Calculated properties

With DFT-LDA, we obtain for ordered Co2Hf0.5Zr0.5Si2 (P4/mmm) an electronic DOS in a window of about ±0.4 eV centered on the Fermi energy of 0.590 states/eV per atom.
Calculations on ordered Ir2NiPdGe1.5Si2.5 (Pm) with r²SCAN yield a ΔH_f of -0.52 eV atom⁻¹.
With PET-OMat-S (machine-learned potential), we obtain for the (100) surface of K2PtH4 (I4/mmm) (5.7 Å film) a surface energy σ of 0.19 J m-2.
With GGA-PBEsol, we obtain for ordered Ge0.5Si0.5O2(100) surface (C2/m) (4.4 Å film) a ⟨d_NN⟩ of 1.749 Å, a separation of the film's two opposite outermost atomic planes of 3.219 Å and a shortest interatomic distance of 1.658 Å.
With r²SCAN, we obtain for the In_Al defect (12-fold site) in Y3Ti3Al2C2 (Cmm2) (1 in 6) an electronic DOS in a window of about ±0.4 eV centered on the Fermi energy of 0.641 states/eV per atom.
Calculations on Nb2Cr2CN(110) surface (P4mm) (8.6 Å film) with GGA-PBEsol (remark: doubtful) yield a surface energy σ of 2.16 J m-2.
Calculations on Y substituting for Zr in ZrTi2 (P6/mmm) (25% Y) with GGA-PBE yield an electronic DOS in a window of about ±0.4 eV centered on the Fermi energy of 1.093 states/eV per atom.
Calculations on PbSiC2 (P-4m2) with GGA-PBE yield an a-axis lattice constant of 3.386 Å and a c of 4.915 Å.
With AM05, we obtain for 4H-carborundum(10-10) surface (10.7 Å film, hydrogen-capped) an E_vac − E_CBM of 2.43 eV.
Calculations on W2Mo(001) surface (I4/mmm) (4.7 Å film) with MACE-MPA-0 (machine-learned potential) yield a surface energy σ of 4.00 J m-2.
Calculations on Hf4NiP(101) surface (P4/mcc) (8.0 Å film) with optB86b-vdW yield a vacuum work function of 3.79 eV.
With GGA-PBEsol, we obtain for NaLi5ZnGa2 (Cm) an average distance from Na to its 10 nearest neighbors of 3.108 Å and an average distance from Li to its 10 nearest neighbors of 2.948 Å.
With GGA-PBE, we obtain for LiSn2As2 (C2/m) an atomic volume of 24.1 Å3/atom.
With GGA-PBEsol, we obtain for Ru substituting for Fe in FeCo2NiB2 (Cm) (1 in 6) an electronic DOS in a window of about ±0.4 eV centered on the Fermi energy of 1.021 states/eV per atom, a degree of spin polarisation around E_F of -40.26 %, a total magnetic moment per cell of 20.25 μB and a maximum local spin moment of 1.920 μB.
Calculations on ilmenite-type sodium metaniobate(10-11) surface (13.4 Å film) with HSE06+D3(BJ) yield a VBM depth below vacuum of 7.61 eV.
Calculations on a (110) film of Fe (about 14 Å thick, with Ru for the outermost Fe) with GGA-PBE yield an electronic DOS in a window of about ±0.2 eV centered on the Fermi energy of 1.081 states/eV per atom, a degree of spin polarisation around E_F of 20.69 % and a maximum local spin moment of 2.343 μB.
Calculations on a (110) film of Zr2PtCu (about 9 Å thick, with Ag for the outermost Cu) with GGA-PBEsol yield a ⟨d_NN⟩ of 2.769 Å, a thickness d from the bottommost to the topmost atom of 7.393 Å and a nearest-neighbour separation between a substitutional atom and the host film of 2.857 Å.
With r²SCAN, we obtain for CuZr2(001) surface (I4/mmm) (22.1 Å film) an electronic DOS in a window of about ±0.2 eV centered on the Fermi energy of 1.085 states/eV per atom.
With GGA-PBEsol, we obtain for ordered Zr0.5Ti0.5Si2 (Amm2) an electronic DOS in a window of about ±0.2 eV centered on the Fermi energy of 0.232 states/eV per atom.
With HSE06@PBE, we obtain for a sheet of diantimony triselenide (Pnma) (3 layers) an E_vac − E_CBM of 4.03 eV. As measured, Sb2Se3 (Pnma) has an electron affinity of 4.15 eV.
With GGA-PBE, we obtain for ordered In0.5Ga1.5O3 (Cm) a theoretical largest gap near E_F of 1.633 eV and a theoretical energy gap between occupied and unoccupied states of 1.633 eV. When In0.5Ga1.5O3 (alloy) is measured, the band gap is 4.55 eV (film).
With r2SCAN+SOC, we obtain for the Cd_Al defect in aluminium (1 in 27) (remark: doubtful) a substitution energy of 0.67 eV.
With GGA-PBE, we obtain for PtPdGe2(010) surface (Pmn21) (11.4 Å film) a surface energy σ of 1.29 J m-2.
With rev-vdW-DF2, we obtain for a sheet of Hf2ZrSe6 (C2/m) (1 layer) (remark: doubtful: it includes the strain energy of another functional's geometry) a ΔH_f of -1.27 eV atom⁻¹.